Computed values

Crystal, Space group, Case, Functional, Mean outward NN displacement Δr around the defect [Å], Largest displacement magnitude among host-lattice atoms [Å]
ordered Cd0.75Zn0.25Te, "Pm, no. 6", "neutral tellurium-site vacancy (site 3 of 4), 32-atom cell", r2SCAN meta-GGA, -0.051, 0.919
Ti4GeSb7, "Pm, no. 6", "neutral titanium-site vacancy (site 3 of 4), 24-atom cell", r2SCAN meta-GGA, 0.002, 0.168
ScCu2Si, Cmcm, "neutral Si-on-Cu antisite, 32-atom cell", r2SCAN meta-GGA, 0.022, 0.127
Ba3GaO5, I4/mcm, "neutral Ga vacancy, 36-atom cell", r2SCAN meta-GGA, -0.528, 0.752
Ca2Pt4NiGe3, "P-4m2, no. 115", "neutral calcium-site vacancy, 30-atom cell", r2SCAN meta-GGA, -0.018, 0.078
Pb4F7I, "Cmcm, no. 63", "neutral lead-site vacancy (4-fold site), 24-atom cell", r2SCAN meta-GGA, 0.167, 0.327
Bi2Sb4SeTe8, "P3m1, no. 156", "neutral bismuth-site vacancy (site 1 of 2), 45-atom cell", r2SCAN+D3(BJ), -0.058, 0.358
In4Sn5, I4/mmm, "neutral Sn vacancy (next to 6 In and 6 Sn), 27-atom cell", r2SCAN meta-GGA, -0.060, 0.305
HfPtS2Se2, "P3m1, no. 156", "neutral platinum-site vacancy, 24-atom cell", r2SCAN+D3(BJ), -0.131, 0.856
TiPdNiGa, "F-43m, no. 216", "neutral gallium-site vacancy, 32-atom cell", r2SCAN meta-GGA, -0.088, 0.159
Hf6GaBi2, P-62m, "neutral Bi vacancy, 27-atom cell", r2SCAN meta-GGA, -0.068, 0.179
LaAuZnAs2, "P3m1, no. 156", "neutral antisite arsenic on the zinc sublattice, 45-atom cell", r2SCAN meta-GGA, 0.151, 0.205
NbFeCo4, "F-43m, no. 216", "neutral antisite niobium on the iron sublattice, 24-atom cell", GGA-PBEsol, 0.031, 0.096
K2TeBr4I2, "I4/m, no. 87", "neutral antisite iodine on the tellurium sublattice, 36-atom cell", r2SCAN meta-GGA, 0.085, 0.330
Y5Sc3Sb8, R-3m, "neutral Sb vacancy (next to 3 Sc and 3 Y), 32-atom cell", r2SCAN meta-GGA, 0.056, 0.089
ordered AlP0.25As0.375Sb0.375, "Cm, no. 8", "neutral arsenic-site vacancy (site 2 of 3), 32-atom cell", r2SCAN meta-GGA, -0.187, 0.543